{"compound": "monoclinic Ge1 Pt1 S2 Se1", "space_group": "C2/m, No. 12", "method": "HSE06 hybrid DFT", "CBM effective mass [mₑ]": 0.40}
{"compound": "Pb2BiSbSe5", "space_group": "Cm", "method": "DFT-LDA", "CBM effective mass [mₑ]": 0.21}
{"compound": "orthorhombic Ag2 Ge1 S4 Sr1", "space_group": "I222, No. 23", "method": "DFT (PBEsol)", "remark": "doubtful: the gap is so narrow that the bands may be inverted", "CBM effective mass [mₑ]": 0.24}
{"compound": "monoclinic In2 N5 Sc2 Y1", "space_group": "C2/m, No. 12", "method": "GAM", "CBM effective mass [mₑ]": 0.49}
{"compound": "rhombohedral Al1 Bi1 La1 O6 Sc1", "space_group": "R3, No. 146", "method": "HSE03", "CBM effective mass [mₑ]": 0.45}
{"compound": "monoclinic N2 O3 Y4", "space_group": "C2/m, No. 12", "method": "DFT (PBEsol)", "CBM effective mass [mₑ]": 0.92}
{"compound": "tetragonal Ba1 N2 Zr1", "space_group": "I-42d, No. 122", "method": "DFT (PBEsol)", "remark": "doubtful", "CBM effective mass [mₑ]": 0.40}
{"compound": "monoclinic Al1 Na1 S1 Se3 Zn2", "space_group": "Cm, No. 8", "method": "DFT-LDA", "CBM effective mass [mₑ]": 0.16}
{"compound": "tetragonal Li1 Sb1 Sr1", "space_group": "P4/nmm, No. 129", "method": "HISS+SOC", "remark": "doubtful", "CBM effective mass [mₑ]": 0.50}
{"compound": "Li3Zr3Pd2PtGa3", "space_group": "Imm2", "method": "optB88-vdW", "remark": "doubtful", "CBM effective mass [mₑ]": 1.37}
{"compound": "triclinic Ag1 Hg1 I5 Zn1", "space_group": "P1, No. 1", "method": "rev-vdW-DF2", "CBM effective mass [mₑ]": 0.34}
{"compound": "monoclinic Be2 Li3 Na1 S4", "space_group": "Cm, No. 8", "method": "DFT (PBEsol)", "remark": "doubtful", "CBM effective mass [mₑ]": 0.79}
{"compound": "trigonal As2 Mg1 O6", "space_group": "P-31m, No. 162", "method": "rMGGAC", "CBM effective mass [mₑ]": 0.39}
{"compound": "monoclinic In4 S1 Se2 Te1", "space_group": "Cm, No. 8", "method": "vdW-DF3-opt1", "CBM effective mass [mₑ]": 0.09}
{"compound": "trigonal Ca1 Hg2 S4 Zn1", "space_group": "P3m1, No. 156", "method": "r2SCAN meta-GGA", "CBM effective mass [mₑ]": 0.13}
{"compound": "trigonal Cs1 La1 O8 S2", "space_group": "P-3m1, No. 164", "method": "DFT-LDA", "CBM effective mass [mₑ]": 1.03}
{"compound": "Ga3B2P5", "space_group": "Imm2", "method": "r2SCAN+rVV10", "remark": "doubtful", "CBM effective mass [mₑ]": 0.37}
{"compound": "trigonal Al1 As3 In5 P3", "space_group": "P3m1, No. 156", "method": "r2SCAN meta-GGA", "CBM effective mass [mₑ]": 0.06}
{"compound": "monoclinic Mg1 Na2 S1 Se3 Sn1", "space_group": "Cm, No. 8", "method": "r2SCAN meta-GGA", "CBM effective mass [mₑ]": 0.30}
{"compound": "hexagonal Ag1 C1 F1 O3 Sr1", "space_group": "P-6m2, No. 187", "method": "DFT-LDA", "CBM effective mass [mₑ]": 0.77}
{"compound": "rhombohedral Cl6 Cu2 Sn1", "space_group": "R3, No. 146", "method": "rVV10", "CBM effective mass [mₑ]": 0.30}
{"compound": "YAgS2", "space_group": "C2", "method": "r2SCAN meta-GGA", "CBM effective mass [mₑ]": 0.51}
{"compound": "LaLu3Se4F4", "space_group": "Imm2", "method": "r2SCAN+D3(BJ)-ATM", "CBM effective mass [mₑ]": 0.38}
{"compound": "monoclinic Au1 Cu1 Na2 Se2", "space_group": "C2/m, No. 12", "method": "TASK", "CBM effective mass [mₑ]": 0.41}
{"compound": "monoclinic Hf1 Li2 Na2 O4", "space_group": "C2/m, No. 12", "method": "DFT (PBEsol)", "CBM effective mass [mₑ]": 0.54}
{"compound": "monoclinic H1 Se1 Te1 Y1", "space_group": "Pm, No. 6", "method": "DFT-LDA", "CBM effective mass [mₑ]": 0.45}
{"compound": "CuAu-ordered GaAlN2", "space_group": "P-4m2", "system": "at 8 GPa", "method": "DFT-LDA", "remark": "doubtful", "CBM effective mass [mₑ]": 0.38}
{"compound": "tetragonal Ag2 Cl4 Zn1", "space_group": "I-4, No. 82", "method": "WC", "CBM effective mass [mₑ]": 0.46}
{"compound": "trigonal Mg1 Pb1 Se2", "space_group": "P-3m1, No. 164", "method": "HSE06 hybrid DFT", "CBM effective mass [mₑ]": 0.26}
{"compound": "monoclinic Au6 Cs2 S1 Se3", "space_group": "Cm, No. 8", "method": "r2SCAN meta-GGA", "remark": "doubtful", "CBM effective mass [mₑ]": 0.37}
{"compound": "LiRhSe2", "space_group": "P-3m1", "method": "r2SCAN meta-GGA", "remark": "doubtful", "CBM effective mass [mₑ]": 0.53}
{"compound": "trigonal Ca1 Mg6 N6 Sr2", "space_group": "P-31m, No. 162", "method": "r2SCAN meta-GGA", "CBM effective mass [mₑ]": 0.23}